Computed values

1. monoclinic ordered Bi₂Te₀.₅S₂.₅ (C2/m, no. 12): r²SCAN+rVV10 calculated density 6.31 g/cm³, energy relative to competing phases 134 meV/atom, cohesive energy per atom 3.10 eV atom⁻¹
2. hexagonal Be₂Ca₃Si₄ (P6̄2m, no. 189): r2SCAN calculated density 2.38 g/cm³, energy relative to competing phases 5 meV/atom, cohesive energy per atom 4.08 eV atom⁻¹, total DOS at the Fermi energy 0.29 per eV per atom
3. Mn2O(BO3) (P21/c): r²SCAN+U calculated density 4.25 g/cm³, energy relative to competing phases -9 meV/atom
4. antiperovskite Fe3RhN (Pm-3m): r2SCAN calculated density 8.36 g/cm³, energy relative to competing phases 42 meV/atom, cohesive energy per atom 4.98 eV atom⁻¹, total DOS at the Fermi energy 0.61 per eV per atom
5. ScZrSe2 (R-3m), no spin: r2SCAN calculated density 5.99 g/cm³, cohesive energy per atom 5.18 eV atom⁻¹, total DOS at the Fermi energy 0.632 per eV per atom
6. triclinic LiKSe₂O₇ (P1̄, no. 2): r2SCAN calculated density 3.34 g/cm³, energy relative to competing phases 1 meV/atom, cohesive energy per atom 3.69 eV atom⁻¹
7. orthorhombic IrSrO₃ (Cmcm, no. 63): r2SCAN calculated density 8.86 g/cm³, energy relative to competing phases -13 meV/atom, cohesive energy per atom 5.33 eV atom⁻¹, total DOS at the Fermi energy 0.27 per eV per atom
8. monoclinic WIn₁₅Se₁₆S₈ (Cm, no. 8): r²SCAN+rVV10 calculated density 4.41 g/cm³, energy relative to competing phases 174 meV/atom, cohesive energy per atom 3.44 eV atom⁻¹
9. rhombohedral GeSb₂Te₄ (GST124) (R3m, no. 160): r²SCAN+rVV10 calculated density 6.30 g/cm³, energy relative to competing phases 15 meV/atom, cohesive energy per atom 2.91 eV atom⁻¹ [measured: GeSb2Te4 (stable, layered, R-3m): density 6.467 g/cm³ (calculated from lattice parameters)]
10. triclinic W₈ZnBa₇O₃₂ (P1, no. 1): r2SCAN calculated density 6.30 g/cm³, energy relative to competing phases 31 meV/atom, cohesive energy per atom 6.30 eV atom⁻¹
11. monoclinic Ni₇ZnGe₁₂O₃₂ (Cm, no. 8): r²SCAN+U calculated density 5.80 g/cm³, energy relative to competing phases 77 meV/atom
12. Ni3Pt4Al (I4/mmm), no spin: r2SCAN calculated density 15.44 g/cm³, cohesive energy per atom 5.41 eV atom⁻¹, total DOS at the Fermi energy 1.394 per eV per atom
13. cubic InMn₃N (Pm3̄m, no. 221): PBEsol calculated density 8.58 g/cm³, energy relative to competing phases 78 meV/atom, total DOS at the Fermi energy 0.71 per eV per atom
14. MAX-phase niobium germanium carbide: PBEsol calculated density 7.99 g/cm³, energy relative to competing phases -10 meV/atom, total DOS at the Fermi energy 0.41 per eV per atom [measured: density 7.7 g/cm³ (theoretical density from lattice parameters)]
15. tetragonal ordered FeGa₀.₂Al₀.₈ (P4/mmm, no. 123): r2SCAN calculated density 5.93 g/cm³, energy relative to competing phases 5 meV/atom, cohesive energy per atom 4.28 eV atom⁻¹, total DOS at the Fermi energy 0.21 per eV per atom
16. rhombohedral NdCsTe₂ (R3̄m, no. 166): r²SCAN+rVV10 calculated density 5.38 g/cm³, energy relative to competing phases -101 meV/atom
17. fcc iridium (Fm3̄m, no. 225): r2SCAN calculated density 22.47 g/cm³, energy relative to competing phases 0 meV/atom, cohesive energy per atom 7.12 eV atom⁻¹, total DOS at the Fermi energy 0.87 per eV per atom [measured: density 22.55 g/cm³ (fcc, 298 K), cohesive energy 6.94 eV per atom (fcc)]
18. monoclinic Be₂Ge₂As₃P (C2, no. 5): r2SCAN calculated density 4.54 g/cm³, energy relative to competing phases 3 meV/atom, cohesive energy per atom 3.68 eV atom⁻¹
19. tetragonal CoLa₂O₄ (I4/mmm, no. 139): r2SCAN calculated density 7.00 g/cm³, cohesive energy per atom 6.36 eV atom⁻¹
20. AuIn24As7Se48 (P1), no spin: r²SCAN+rVV10 calculated density 5.53 g/cm³, cohesive energy per atom 3.23 eV atom⁻¹
21. trigonal Mg₂CaAs₂ (P3̄m1, no. 164): r²SCAN+rVV10 calculated density 3.43 g/cm³, energy relative to competing phases -112 meV/atom, cohesive energy per atom 3.53 eV atom⁻¹ [measured: density 3.4 g/cm³ (Al2CaSi2 type, X-ray density)]
22. tetragonal Sn₂ZnMgAs₄ (I4̄, no. 82): r²SCAN+rVV10 calculated density 4.98 g/cm³, energy relative to competing phases 8 meV/atom, cohesive energy per atom 3.15 eV atom⁻¹
23. PbMg24Zn4Ni3O32 (I4/mmm): r²SCAN+U calculated density 4.67 g/cm³, energy relative to competing phases 70 meV/atom
24. orthorhombic ordered K₀.₅Na₂.₅P (Immm, no. 71): r²SCAN+rVV10 calculated density 1.57 g/cm³, energy relative to competing phases 65 meV/atom, cohesive energy per atom 2.11 eV atom⁻¹